First-principles data

PET-MAD-S 1.6 (machine-learned potential) run on K5H3F2 (C2/m) finished: E_f = -1.36 eV atom⁻¹
GFN1-xTB (tight binding) run on Ga₂Al₂BP₅ (R3m, no. 160) finished: elastic constant C44 = 36.88 GPa, Hill-averaged Poisson ratio = 0.289, hardness (Vickers, empirical estimate) = 5.978 GPa, longitudinal sound speed in the polycrystalline material = 6.688 km s⁻¹, polycrystalline shear wave velocity = 3.641 km s⁻¹, Debye temperature ΘD from the average sound velocity = 445.7 K